Calculated properties

Task: estimate the r2SCAN+rVV10 result for the (100) surface of MgHgSe2 (I-42d).
Answer: E_surf 0.49 J/m^2

Task: estimate the DFT-r2SCAN result for a (101̄2) slab of SrCa₄(PO₄)₃F (P6₃, #173).
Answer: E_surf 0.91 J/m^2

Q: What does r2SCAN+rVV10 give for the (0001) surface of Li5F2 (R-3m) (remark: perhaps lowered by a distortion)?
A: The E_surf is 0.87 J/m^2.

Task: estimate the DFT-r2SCAN result for a (201) slab of LiTiPd₆ (P4/mmm, #123).
Answer: E_surf 1.51 J/m^2

Task: estimate the DFT-r2SCAN result for a (111) slab of L12 TiIr₃.
Answer: E_surf 2.72 J/m^2

Q: What does DFT-PBEsol give for a (301) slab of ScV₂Al₄ (I4/mmm, #139)?
A: The E_surf is 1.97 J/m^2.

Task: estimate the r2SCAN+rVV10 result for the (10-10) surface of BaZn3Al2 (P6/mmm).
Answer: E_surf 0.88 J/m^2

Q: What does DFT-r2SCAN give for a (150) slab of ZrTi₂C (Cmmm, #65)?
A: The E_surf is 2.02 J/m^2.